First-principles data

VBa2S4 (I4/mmm, tetragonal), Nb substitutional on vanadium, on 1 of 5 sublattice sites by r2SCAN => total spin moment per cell 4.94 Bohr magnetons, maximum local spin moment 1.231 Bohr magnetons
skippenite (Bi2Se2Te), Ru substitutional on Bi, on 1 of 14 sublattice sites by r2SCAN => total spin moment per cell 1 Bohr magnetons
RbCrSe2 (R-3m), neutral Rb interstitial, 28-atom cell by MS0 => total spin moment per cell 22 Bohr magnetons, maximum local spin moment 3.230 Bohr magnetons
CuI2O6 (P21), S substituting for O (site 3 of 6), 1 in 24 by r²SCAN+rVV10 => total spin moment per cell 4 Bohr magnetons, maximum local spin moment 0.709 Bohr magnetons
cubic lithium sulphide, Cd substitutional on Li, on 1 of 32 sublattice sites by LAK => total spin moment per cell 1 Bohr magnetons, maximum local spin moment 0.252 Bohr magnetons
Mg2CdTeO6 (R3), neutral Mg vacancy (site 2 of 2), 40-atom cell by TM => total spin moment per cell 2 Bohr magnetons, maximum local spin moment 0.152 Bohr magnetons
scheelite-type lutetium orthovanadate (I41/a, tetragonal), Ir substitutional on vanadium, on 1 of 4 sublattice sites by PBEsol => total spin moment per cell 2 Bohr magnetons, maximum local spin moment 0.821 Bohr magnetons
spinel nickel germanate, Rh substitutional on Ni, on 1 of 8 sublattice sites by GAM (remark: doubtful: the moment doesn't fit the electron count, so bands are partly filled on this k-mesh) => total spin moment per cell 14.28 Bohr magnetons, maximum local spin moment 1.513 Bohr magnetons
ordered Sr0.75Ca0.25F2 (I4/mmm, tetragonal), Na substitutional on Ca, on 1 of 4 sublattice sites by r²SCAN+D4 => total spin moment per cell 1 Bohr magnetons, maximum local spin moment 0.088 Bohr magnetons
rhombohedral LaGaO3 (R-3c), neutral Ga vacancy, 30-atom cell by r2SCAN => total spin moment per cell 3 Bohr magnetons, maximum local spin moment 0.395 Bohr magnetons
FrIBrCl (R3m, rhombohedral), neutral F in an interstitial position, 32 atoms/cell by r²SCAN+D4 => total spin moment per cell 1 Bohr magnetons, maximum local spin moment 0.306 Bohr magnetons
TlK2RbCl4 (P2/m, monoclinic), Se substitutional on Cl (next to 3 K, 1 Rb and 2 Tl), on 1 of 16 sublattice sites by PBEsol => total spin moment per cell 1 Bohr magnetons, maximum local spin moment 0.431 Bohr magnetons
BaB6 (barium hexaboride) (Pm-3m, cubic), neutral B-site vacancy, 28 atoms/cell by PBEsol (remark: doubtful) => total spin moment per cell 0.340 Bohr magnetons, maximum local spin moment 0.026 Bohr magnetons
MoWS2Se2 (Pmm2, orthorhombic), neutral Mo antisite on the Se site (next to 2 Mo and 1 W), 24 atoms/cell by rVV10 => total spin moment per cell 2 Bohr magnetons, maximum local spin moment 1.476 Bohr magnetons
Ag2MnSbSe4 (Pmn21), neutral Sb vacancy, 32-atom cell by HSE06 => total spin moment per cell 15.9 Bohr magnetons, maximum local spin moment 4.373 Bohr magnetons
RbAsO2 (rubidium metaarsenite) (Pbcm, orthorhombic), neutral As-site vacancy, 32 atoms/cell by TASK => total spin moment per cell 0.999 Bohr magnetons, maximum local spin moment 0.475 Bohr magnetons